We ran r²SCAN+rVV10 on the (001) surface plane of Cs2LiCuTe2 (cesium lithium copper telluride) (P-4m2) and found that its semilocal ionization energy is 1.60 eV and its EA (semi-local DFT) is 0.36 eV.
We ran r²SCAN+D3 on the (001) surface of HgZn(SH)SCl (P21/m) and found that its semilocal ionization energy is 7.06 eV and its EA (semi-local DFT) is 5.13 eV.
We ran r²SCAN+rVV10 on the (0001) surface plane of Zn3TiGe2O9 (P-3) (remark: from the mean of two faces 0.4 eV apart) and found that its semilocal ionization energy is 6.74 eV and its EA (semi-local DFT) is 3.63 eV.
When the (101) surface plane of Hf2ReN5 (hafnium rhenium nitride) (Pnnm) is calculated with r²SCAN+rVV10 (remark: a learned potential puts a cut that couldn't be used 0.25 J/m² lower), the semilocal ionization energy is 6.30 eV and the EA (semi-local DFT) is 4.18 eV.
When the (001) surface of WBS4 (P21) (against: water) is calculated with r²SCAN+rVV10, the semilocal ionization energy is 5.68 eV and the EA (semi-local DFT) is 3.61 eV.
When the (001) surface plane of ordered Ba0.5Sr0.5Be2N2 (P4/nbm) is calculated with r²SCAN+rVV10, the semilocal ionization energy is 1.22 eV and the EA (semi-local DFT) is -0.65 eV.
We ran r²SCAN+rVV10 on the (001) surface plane of TlBi2B5O12 (Pnma) and found that its semilocal ionization energy is 7.68 eV and its EA (semi-local DFT) is 5.21 eV.
We ran DFT-r2SCAN on the (100) surface of CsYTiNbO6F (P21) and found that its semilocal ionization energy is 7.20 eV and its EA (semi-local DFT) is 3.54 eV.
We ran r²SCAN+rVV10 on the (001) surface plane of Hg3Ga2Sn6I14Br2Cl8 (P-1) and found that its semilocal ionization energy is 7.62 eV and its EA (semi-local DFT) is 5.57 eV.
When the (010) surface plane of PbPr6O4(PO4)4 (P-1) (against: InP) is calculated with DFT-r2SCAN (remark: about 1.6 eV less on a face of like energy; a learned potential puts a cut that couldn't be used 0.09 J/m² lower; 4f levels left out), the semilocal ionization energy is 7.89 eV.
We ran r²SCAN+rVV10 on the (121) surface plane of orthorhombic perovskite LaGaO3 (remark: about 0.5 eV less on a face of like energy) and found that its semilocal ionization energy is 6.81 eV and its EA (semi-local DFT) is 2.38 eV.
When the (100) surface plane of BaH2S4 (P21) is calculated with r²SCAN+rVV10, the semilocal ionization energy is 4.69 eV and the EA (semi-local DFT) is 2.77 eV.